DFT results

Task: estimate the one-shot HSE06 on r2SCAN+rVV10 orbitals and geometries result for a free-standing (111) film of 6 cation layers cut from polar orthorhombic (Pca21) Hf0.5Zr0.5O2 (polar axis c, Hf and Zr in alternate planes, with 1 × (OH⁻ added on the positive face and H⁺ added on the negative face), doped with 2 Y for Hf and 1 O vacancy per 45 Å² cell, dopants in the outermost cation layer at the polarization's positive face) (remark: the same calculation in r2SCAN+rVV10 missed its lab check; includes a lasting rearrangement of the host; the doped film is only metastable with the dopants in the middle).
Answer: Y segregation energy relative to the slab centre (negative if favourable) -1.193 eV per Y

Q: What does r2SCAN+rVV10 give for a t-HfO$_{2}$ (101) slab in vacuum (P42/nmc, 6 cation layers) (indexed on a 3.6 × 3.6 × 5.2 Å cell, with 2 H2O taken up on each face, doped with 2 Y for Hf and 1 O vacancy per 45 Å² cell, dopants in the outermost cation layer at the face with the lower vacuum level before doping) (remark: this method missed its lab check; includes the doped film's leaving its phase; the doped film is only metastable with the dopants in the middle)?
A: The Y segregation energy relative to the slab centre (negative if favourable) is -0.433 eV per Y.

Task: estimate the one-shot HSE06 on r2SCAN+rVV10 orbitals and geometries result for a free-standing (110) film of 6 cation layers cut from rutile (P42/mnm) TiO2 (2×1 cell, bare, doped with 1 Y for Ti and 1 interstitial H per 38 Å² cell, dopants in the outermost cation layer) (remark: the same calculation in r2SCAN+rVV10 missed its lab check).
Answer: Y segregation energy relative to the slab centre (negative if favourable) -0.566 eV per Y

Q: What does one-shot HSE06 on r2SCAN+rVV10 orbitals and geometries give for a freestanding (111)-oriented monoclinic ZrO$_{2}$ (P21/c) thin film with a thickness of 6 cation layers (yttrium doping in the second cation plane, 2 Y in place of Zr plus 1 O vacancy per 49 Å², bare surfaces) (remark: the same calculation in r2SCAN+rVV10 missed its lab check)?
A: The Y segregation energy relative to the slab centre (negative if favourable) is -0.573 eV per Y.